DFT results

According to GGA-PBEsol, orthorhombic ordered Hf0.25Zr0.75 (Pmm2, No. 25) has a lowest optical-branch frequency at the BZ center (negative for an imaginary mode) of 68.63 cm-1, a λep of 0.611 and an electron MFP at room temperature of 3.516 nm. At the PET-OMAD-S (machine-learned potential) level, tetragonal BeZnSi2As4 (I-42m, No. 121) shows a stiffness matrix element C44 of 60.57 GPa, a Voigt-Reuss-Hill Poisson ratio ν_VRH of 0.244, a longitudinal sound speed in the polycrystalline material of 5.519 km s⁻¹, a speed of sound (shear waves, polycrystal) of 3.212 km s⁻¹ and a θD from elastic constants of 391.0 K.